DFT-HSE06 predicts that an O vacancy near the interface of amorphous La2O3 on amorphous SiO2 (4.4 Å into the amorphous SiO2 from interface 1, at a site bonded to 2 Si) (remark: one site in one model; includes a wider rearrangement of the stack; not converged with the cell's size; an unsure charge correction; this method missed its lab check) has a (+2/+1) charge transition level above the VBM of amorphous La2O3 of 2.10 eV, an energy from the +2/+1 transition level up to the amorphous La2O3 CBM of 2.62 eV, a (+2/+1) charge transition level above the VBM of amorphous SiO2 of 4.11 eV, an energy from the +2/+1 transition level up to the amorphous SiO2 CBM of 3.36 eV, a (+1/0) charge transition level above the VBM of amorphous La2O3 of 2.46 eV and an energy from the +1/0 transition level up to the amorphous La2O3 CBM of 2.27 eV.